formula, symmetry, case, method, remark, result
amorphous indium gallium zinc oxide with an atomic ratio of In:Ga:Zn = 1:1:2, -, "O atom (neighbours Ga at 1.85 Å (which has 5 O), In at 2.10 Å (5 O), In at 2.15 Å (6 O), Zn at 2.38 Å (5 O)), pristine, quenched model 5", r2SCAN, not checked against measurements; a learned potential made the glass, initial-state O 1s binding-energy shift (relative to its element's mean in the defect-free film) -0.15 eV
baddeleyite-type HfO2, -, "iron at the hafnium position (FeHf), charge +2, spin 3, about C1 symmetry, nucleus: Fe with 6 O at 1.80 to 2.21 Å, part of the defect and with the most spin", PBEsol on HSE06 geometries, "transition-metal guests' couplings missed their lab check; a lower, rearranged state exists; not a gapped ground state in this method; the orbital term is left out, and may be large", isotropic ⁵⁷Fe hyperfine coupling a -7.90 MHz; axial ⁵⁷Fe hyperfine coupling b (A∥ = a + 2b) 2.51 MHz
Si(100)-(2×1) passivated with one F per dimer atom (two per dimer), -, "etch step F2(g) → F (on a further Si) + F (on its neighbour Ge and a further Si), with the surface's Ge-Si parted (the first reaction of F2 near the Si-Ge back bond of (*Ge)(*Si)SiF2; once the site has reacted with 1 F2; Ge in place of one of the site's Si neighbours), surface area of 1.18 nm² per cell", RPBE//r²SCAN+rVV10, r2SCAN+rVV10 missed its lab check on barriers; another bond may react more easily; the saddle may be that of another motion, activation barrier (from the adsorbed state) 0.06 eV; transition-state energy (relative to the separated reactants) 0.24 eV; reverse barrier 5.01 eV; overall barrier (largest rise from any state to a later one) 0.24 eV
α-cristobalite SiO2(101) slab with 3.7 HF nm⁻² adsorbed on its F-covered face (initially 4.9 F nm⁻²), -, surface area of 1.63 nm² per cell, r²SCAN+rVV10, "a rebuilt layer, which a real surface needn't reach", mean Bader charge before the modification (surface O bonded to 1 H of the added atoms) -1.68 e; mean Bader charge after the modification (surface O bonded to 1 H of the added atoms) -1.47 e; mean length of the intact back bonds to Si before the modification (surface O bonded to 1 H of the added atoms) 1.613 Å; mean length of the intact back bonds to Si after the modification (surface O bonded to 1 H of the added atoms) 1.609 Å
gas-phase reaction of Ru(C6H6) with H2 giving the oxidative-addition product RuH2(C6H6), -, -, PBE0-D3(BJ)//ωB97X-D3(BJ) (ωB97X-V for some structures), the same calculation in ωB97M-V missed its lab check on activation energies; DFT didn't confirm the whole path, "transition-state enthalpy at 298 K (relative to the separated reactants, triplet path, step 2 of 2) -59.1 kJ/mol"
isolated B adatom on an unsupported hBN monolayer, -, -, rev-vdW-DF2, such values missed their lab check, transition level above valence band (+1/0) 1.26 eV; transition level relative to the vacuum level (+1/0) -4.71 eV; transition level above valence band (0/-1) 3.42 eV; transition level relative to the vacuum level (0/-1) -2.55 eV
"Cu (111), bare", -, "reaction Hf(OiPr)4 → C12H27HfO4* + H* (by C-H scission; Hf(OiPr)4 = tetraisopropoxohafnium) at a full inhibitor layer of aniline (bound by aniline → C6H6N* + ½ H2; 5.4 per nm²), at a gas pressure of 10 Pa, in a 1.48 nm² simulation cell", transition-state theory on r²SCAN+rVV10, "not checked against measurements; a higher saddle may lie on the way; a surface atom is drawn up, over an unknown barrier; an unconfirmed saddle; the inhibitors move aside, over an unknown barrier; with estimated vibrations", Arrhenius activation energy of the reaction from the adsorbed state (250 °C) 2.62 eV; log10 of the prefactor of the reaction from the adsorbed state in s⁻¹ (250 °C) 11.9; log10 of the rate constant of the reaction from the adsorbed state in s⁻¹ (250 °C) -13.3; log10 of the reverse rate constant in s⁻¹ (250 °C) 7.8; log10 of the reaction probability per collision (250 °C) -26.5
benzene adsorbed on bare anatase TiO2(101), -, "non-dissociative adsorption, θ = 0.86 nm⁻²", r²SCAN+rVV10, -, adsorption energy (negative if bound) -0.61 eV
surface reaction CHC* + O* ⟶ C2* + OH* on the Pt(111) slab, -, -, RPBE//rev-vdW-DF2, not checked against measurements, reaction energy (each species adsorbed separately) 0.82 eV
gas-phase reaction [SnH2]2 → 2 SnH2, -, -, a collision-limit estimate on ωB97M-V//PBE0-D3(BJ), not checked against measurements, log10 of an upper bound on the high-pressure rate constant in s⁻¹ (200 °C) 0.8; log10 of an upper bound on the high-pressure rate constant in s⁻¹ (300 °C) 3.6; log10 of an upper bound on the high-pressure rate constant in s⁻¹ (400 °C) 5.6
wurtzite ZnO, -, "aluminum at the zinc position (AlZn), q = +1, without phonon-carrier scattering, orientational average", r²SCAN + T-matrix and Boltzmann transport, this method missed its lab check on dopants that give free carriers; the defect's scattering is probably a little low, threshold defect concentration (lowering the lattice thermal conductivity at 300 K by 10%) 5e+19 cm⁻³; threshold defect concentration (lowering the lattice thermal conductivity at 300 K by 50%) 6.5e+20 cm⁻³
orthorhombic (Pca2_1) Hf0.5Zr0.5O2(001) ferroelectric capacitor with Ti-terminated TiN(111) electrodes at zero bias, -, "8 cation planes thick, ordered alloy, at -1% biaxial strain, rock-salt TiN strained to fit the film, abrupt single-domain model, polarization counted from cubic fluorite", PBEsol on r²SCAN+rVV10 geometries, the same calculation in HSE06 missed its lab check, electron barrier (interface that the polarization points away from) 0.86 eV; electron barrier (interface that the polarization points toward) 0.78 eV; hole barrier (interface that the polarization points away from) 3.21 eV; hole barrier (interface that the polarization points toward) 3.29 eV
"native cobalt oxide, modelled as wurtzite CoO(0001) with 5.7 bridging OH/nm²", -, "reaction RuCp2 → Ru(C5H5)* + C5H5* (RuCp2 = bis(cyclopentadienyl)ruthenium), A = 1.40 nm² per cell", optB88-vdW//r²SCAN+rVV10, r2SCAN+rVV10 missed its lab check on barriers; a lower path may exist; the saddle covers only part of the step; this method nearly closes the oxide's gap, activation barrier (from the adsorbed state) 2.10 eV; transition-state energy (relative to the separated reactants) 1.33 eV
"InGaZnO4 (amorphous, quench rate = 3 K/ps)", -, "Zn atom (neighbours O at 1.87, 1.87 and 2.08 Å; nearest metal Zn at 2.92 Å; 2.12 Å from the defect) at an O vacancy (charge +1; the missing O was bonded to 1 Ga and 2 Zn; nearest metals Ga at 1.8 Å, Zn at 2.1 Å, Zn at 2.1 Å, Zn at 3.2 Å and Zn at 3.5 Å)", r2SCAN, a learned potential made the glass; this form is never the stable one in HSE06, net s spin on the atom (in its PAW sphere) -0.001 electrons; net p spin on the atom (in its PAW sphere) 0.008 electrons; net d spin on the atom (in its PAW sphere) 0.021 electrons
the gas-phase reaction ZnH(OH) → Zn + H2O, -, -, ωB97M(2)//PBE0-D3(BJ), not checked against measurements, reaction enthalpy at 298 K 32.6 kJ/mol
β-Ga2O3, "C2/m, no. 12", "complex formed by nitrogen at the oxygen position and the gallium self-interstitial (N_{O}–Ga_{i}), charge +2, at a 3-fold site of O and a 4-fold site of Ga, C1 but nearly Cs symmetry, local vibrational mode: the only one, mainly a stretch of Ga-N", r2SCAN, "its lab check passed, but had no case like this", harmonic wavenumber 858 cm-1; harmonic wavenumber (¹⁵N in place of ¹⁴N at the defect's N) 837 cm-1